Computed values

Task: estimate the r²SCAN result for Ca₆MgGa₅ intermetallic in No. 65.
Answer: D(EF) 0.47 per eV per atom

Q: What does r²SCAN give for palladium bismuth telluride (Pd₃Bi₂Te₂) in No. 12?
A: The DOS at EF with SOC is 0.35 per eV per atom.

Q: What does HSE06 give for strontium chromium molybdenum oxide (Sr₂CrMoO₆) in No. 14?
A: The theoretical direct band gap is 0.93 eV.

Q: What does r²SCAN give for silver gold antimonide (Ag₄Au₄Sb) in No. 139?
A: The L* value is 86, the CIE 1976 a* coordinate is 2, the CIELAB b* is 5 and the C* is 5.

Task: estimate the r²SCAN result for BaLaPd₂Ga₂ intermetallic in No. 164.
Answer: mean atoms-in-molecules (AIM) charge on Ba 1.22 e, mean atoms-in-molecules (AIM) charge on La 1.50 e, mean atoms-in-molecules (AIM) charge on Pd -1.13 e and mean atoms-in-molecules (AIM) charge on Ga -0.23 e

Q: What does r²SCAN give for AlHf₃CN in No. 164?
A: The real part of the dielectric function at 633 nm is 4.4 and the imaginary part of the relative permittivity at 633 nm is 26.

Q: What does r²SCAN+U shifted to the HSE06 gap give for Fe₃Ge₂O₈ in No. 14?
A: The n∞ is 2.07, the high-frequency relative permittivity is 4.28, the n(589 nm) is 2.00, the long-wavelength refractive-index anisotropy is 0.072, the 589 nm birefringence is 0.388 and the E_onset (direct absorption, α = 1/μm) is 1.91 eV.

Q: What does r²SCAN give for In3O3(PO4) in R3m?
A: The theoretical direct band gap is 2.72 eV.

Task: estimate the r²SCAN result for CaLa2SiN in P4/mmm.
Answer: L* value 68, CIE 1976 a* coordinate 1, CIELAB b* -5 and C* 5

Q: What does r²SCAN give for IrBaAsF in No. 129?
A: The abs(CQ) for As is 56.1 MHz, the position of the highest-frequency peak in the arsenic NQR spectrum is 28.1 MHz, the principal EFG component Vzz at the F site is 1.62 ×10²¹ V/m² and the F quadrupolar asymmetry parameter ηQ is 0.00.

Task: estimate the r²SCAN+U result for ZnNiFe4O8 in R3m.
Answer: absolute difference between majority- and minority-spin VBM energies 0.50 eV and opposite-spin conduction band edge above the CBM 1.44 eV

Q: What does r²SCAN+rVV10 give for C₁₆H₆S₆ in No. 15?
A: The me* (DOS) is 6.7 m_e, the effective DOS Nc (T = 300 K) is 4.4e+20 cm^-3, the energy separation to the next conduction band is 0.00 eV, the hole effective mass is 2.1 m_e, the effective hole mass for density of states calculations is 3.3 m_e and the effective density of states for holes at T = 300 K is 1.5e+20 cm^-3.